Calculated properties

ScTeSe$_{4}$(401) surface (#12) by rev-vdW-DF2 => surface energy 0.21 J/m2
Sr$_{2}$SiS$_{4}$(010) surface (#4) by r2SCAN+rVV10 => surface energy 0.52 J/m2
CdIn$_{2}$SiN$_{4}$(110) surface (#121) by r2SCAN => surface energy 1.72 J/m2
CdSiN2 (Pmc21), (010) surface by r2SCAN => surface energy 1.25 J/m2